DFT-r2SCAN run on Ti6CN5 (Cmmm) finished: DOS within ~0.4 eV of EF = 0.368 states/eV per atom
DFT-PBEsol run on ε-Cu3Sn(100) surface (Pmmn), t_film = 4.3 Å finished: electron work function = 4.67 eV
DFT-HSE06 run on tin platinum sulfide (SnPtS4) (P-3m1) finished: calculated max. energy gap near EF = 1.200 eV, calculated electronic gap between occupied and empty levels = 1.200 eV
r2SCAN+rVV10 run on C2Si(11-20) surface (P3m1), t_film = 5.9 Å finished: ionization energy = 5.22 eV